With DFT-PBE, we obtain for pyrite-type FeTe2 an energy of formation of -0.15 eV per atom. As measured, FeTe2 (Pnnm) has a formation enthalpy of -17.2 kcal/mol (298 K). Calculations on Ga6As2SbP3 (No. 8) with PBE+D3 (remark: doubtful: it includes the strain energy of another functional's geometry) yield an energy of formation of -0.32 eV per atom. Calculations on TiSn3S4Te2Se2 (No. 8) with DFT-PBEsol yield an energy of formation of -0.50 eV per atom. Calculations on a sheet of PbO (P4/nmm) (1 layer) with DFT (LDA) (remark: doubtful: it includes the strain energy of another functional's geometry) yield an energy of formation of -1.26 eV per atom. Calculations on GaAlNP (No. 156) with DFT-PBE yield an energy of formation of -0.38 eV per atom. With DFT-PBEsol, we obtain for KNaAl2Te4 (I422) an energy of formation of -0.70 eV per atom. With DFT-PBE, we obtain for CsKMnH6 (F-43m) (remark: doubtful: it includes the strain energy of another functional's geometry) an energy of formation of -0.23 eV per atom. Calculations on Y3Si2I (No. 164) with DFT-PBE (remark: doubtful: it includes the strain energy of another functional's geometry) yield an energy of formation of -0.90 eV per atom. Calculations on In2GaAs3 (No. 9) with PBEsol+D3(BJ) (remark: doubtful: it includes the strain energy of another functional's geometry) yield an energy of formation of -0.18 eV per atom. With DFT-PBEsol, we obtain for Li2CdCl4 (Fd-3m) an energy of formation of -1.55 eV per atom. With DFT-PBEsol, we obtain for In4Al3GaP8 (No. 156) an energy of formation of -0.34 eV per atom. Calculations on YScAl2N4 (No. 119) with revPBE (remark: doubtful: it includes the strain energy of another functional's geometry) yield an energy of formation of -1.13 eV per atom. Calculations on D019 Ni3Sn with DFT-PBE (remark: doubtful: it includes the strain energy of another functional's geometry) yield an energy of formation of -0.09 eV per atom. Measurements on it find a formation enthalpy of -99.6 kJ/mol, or -0.258 eV/atom (LT, 298 K, nominal composition Ni0.74Sn0.26, tin solution calorimetry). With vdW-DF-cx, we obtain for antimonselite (Sb2Se3) (remark: doubtful: it includes the strain energy of another functional's geometry) an energy of formation of -0.25 eV per atom. In experiments on it, the formation enthalpy is -127.6 kJ/mol (orthorhombic, 298 K). Calculations on Sc2Zn2InGaO8 (No. 8) with DFT-PBEsol yield an energy of formation of -2.23 eV per atom. With DFT-PBEsol, we obtain for InGaS3 (No. 161) an energy of formation of -0.57 eV per atom.